Simulation summary

Calculations on the reaction Al* + 3 F* + 3 NH3(g) → Al vacancy + Al(NH2)3(g) + 3 HF(g) at a top Al atom (originally bonded to 5 F) on α-AlF3(01-12) at its fivefold site (1.92 nm² cell) with ωB97M-V//r²SCAN+rVV10 (remark: r2SCAN+rVV10 missed its lab check on which materials etch) yield an energy change of the overall reaction per etched atom of 8.40 eV.
Calculations on the reaction Ga* + 3 F* + Hhfac(g) → GaF2(hfac)(g) + HF(g) at the added Ga atom (originally bonded to 6 F) on GaF3(01-12) with one added GaF3 unit (2.01 nm² cell) with RPBE//r²SCAN+rVV10 (remark: r2SCAN+rVV10 missed its lab check on which materials etch) yield an energy change of the overall reaction per etched atom of 0.44 eV.
With RPBE//r²SCAN+rVV10, we obtain for the reaction Zn* + 2 Cl* + HCOOH(g) → Zn vacancy + ZnCl(HCOO)(g) + HCl(g) at a top Zn atom (originally bonded to 4 Cl) on δ-ZnCl2(100) (1.82 nm² cell) (remark: r2SCAN+rVV10 missed its lab check on which materials etch) an energy change of the overall reaction per etched atom of 1.74 eV.
Calculations on the reaction Hf* + 4 Cl* + 4 Hacac(g) → Hf vacancy + Hf(acac)4(g) + 4 HCl(g) at a top Hf atom (originally bonded to 4 O and 3 Cl) on HfO2(-111) (monoclinic, chlorinated surface, 9.2 Cl/nm²) (A = 1.31 nm² per surface cell) with RPBE//r²SCAN+rVV10 (remark: r2SCAN+rVV10 missed its lab check on which materials etch; includes the strain of a crowded layer; may include a rearrangement of the surface) yield an energy change of the overall reaction per etched atom of -1.45 eV.
Calculations on the reaction Ni* + 2 Cl* + pyridine(g) → Ni vacancy + NiCl2(py)(g) (py = pyridine) at a top Ni atom (originally bonded to 5 Cl) on NiCl2(10-14) slab (A = 1.44 nm² per surface cell) with RPBE//r²SCAN+rVV10 (remark: not checked against measurements) yield an energy change of the overall reaction per etched atom of 0.52 eV.
Calculations on the reaction Ir* + 2 HCl(g) + PMe3(g) → IrCl2(PMe3)(g) + H2(g) at the added Ir atom (originally bonded to 3 Ir) on (111) surface of iridium with one adatom (A = 1.59 nm² per surface cell) with r²SCAN+rVV10 (remark: not checked against measurements) yield an energy change of the overall reaction per etched atom of -1.47 eV.
With r²SCAN+rVV10, we obtain for the reaction Zn* + 2 F* + Al(CH3)3(g) → Zn vacancy + ZnF(CH3)(g) + AlF(CH3)2(g) at a top Zn atom (originally bonded to 5 F) on ZnF2(110) (1.65 nm² cell) (remark: this method missed its lab check on which materials etch) an energy change of the overall reaction per etched atom of 2.48 eV.
Calculations on the reaction Zr* + 4 F* + SiCl4(g) → Zr vacancy + ZrF3Cl(g) + SiFCl3(g) at a top Zr atom (originally bonded to already come out onto the surface, 6.4 Å from its site, and has 6 F) on fluorinated m-ZrO2(-111), F areal density 18.0 × 10¹⁴ cm⁻² (rebuilt surface, 1.33 nm² simulation cell) with HSE06-D3(BJ)//r²SCAN+rVV10 (remark: r2SCAN+rVV10 missed its lab check on which materials etch; the surface has many rebuilt forms, and lower ones may exist; the surface is metastable, as it has a lower form) yield an energy change of the overall reaction per etched atom of 2.17 eV.
With ωB97M-V//r²SCAN+rVV10, we obtain for the reaction Li* + F* + Si(CH3)3(OCH3)(g) → Li vacancy + Li(OCH3)(g) + SiF(CH3)3(g) at a top Li atom (originally bonded to 5 F) on LiF(100) slab (A = 1.18 nm² per surface cell) (remark: r2SCAN+rVV10 missed its lab check on which materials etch) an energy change of the overall reaction per etched atom of 4.29 eV.
Calculations on the reaction Y* + 3 F* + SiI4(g) → Y vacancy + YF2I(g) + SiFI3(g) at a top Y atom (originally bonded to 8 F) on YF3(010) slab (A = 1.66 nm² per surface cell) with ωB97M-V//r²SCAN+rVV10 (remark: r2SCAN+rVV10 missed its lab check on which materials etch) yield an energy change of the overall reaction per etched atom of 6.09 eV.
With ωB97M-V//r²SCAN+rVV10, we obtain for the reaction Zr* + 4 F* + CH4(g) → ZrF3(CH3)(g) + HF(g) at the added Zr atom (originally bonded to 6 F) on β-ZrF4(100) with one added ZrF4 unit (A = 1.54 nm² per surface cell) (remark: r2SCAN+rVV10 missed its lab check on which materials etch) an energy change of the overall reaction per etched atom of 4.37 eV.
Calculations on the etch reaction HfF4(s) + PEt3(g) → HfF4(PEt3)(g) of bulk HfF4 [C2/c] with ωB97M-V//r²SCAN+rVV10 (remark: only r2SCAN+rVV10 has a lab check's verdict) yield an energy change of the overall reaction per etched atom of 1.76 eV.
With ωB97M-V//r²SCAN+rVV10, we obtain for the reaction Ga* + 3 F* + 3 Sn(acac)2(g) → Ga vacancy + Ga(acac)3(g) + 3 SnF(acac)(g) at a top Ga atom (originally bonded to 3 F and 2 O) on (010) surface of fluorinated β-Ga2O3, 11.6 F atoms/nm² (A = 1.37 nm² per surface cell) (remark: r2SCAN+rVV10 missed its lab check on which materials etch; the surface is metastable, as it has a lower form) an energy change of the overall reaction per etched atom of 3.09 eV.
Calculations on the etch reaction 1/2 Al2O3(s) + 3 HCl(g) + TMEDA(g) → AlCl3(TMEDA)(g) + 1.5 H2O(g) (TMEDA = tetramethylethylenediamine) of Al2O3 in its bulk form [R-3c] with rev-vdW-DF2//r²SCAN+rVV10 (remark: only r2SCAN+rVV10 has a lab check's verdict) yield an energy change of the overall reaction per etched atom of -0.34 eV.
With ωB97M-V//r²SCAN+rVV10, we obtain for the reaction Hf* + 4 F* + 2 SiCl4(g) → Hf vacancy + HfF2Cl2(g) + 2 SiFCl3(g) at a top Hf atom (originally bonded to already come out onto the surface, 6.3 Å from its site, and has 6 F) on fluorinated m-HfO2(-111), F areal density 18.3 × 10¹⁴ cm⁻² (rebuilt surface, 1.31 nm² simulation cell) (remark: r2SCAN+rVV10 missed its lab check on which materials etch; the surface has many rebuilt forms, and lower ones may exist; the surface is metastable, as it has a lower form) an energy change of the overall reaction per etched atom of 2.27 eV.
Calculations on the reaction In* + 3 F* + 3 Al(CH3)3(g) → In vacancy + In(CH3)3(g) + 3 AlF(CH3)2(g) at a top In atom (originally bonded to 3 O and 3 F) on bixbyite-structure In2O3(111) fluorinated to 3.4 F per nm² (A = 1.78 nm² per surface cell) with HSE06-D3(BJ)//r²SCAN+rVV10 (remark: r2SCAN+rVV10 missed its lab check on which materials etch) yield an energy change of the overall reaction per etched atom of 2.35 eV.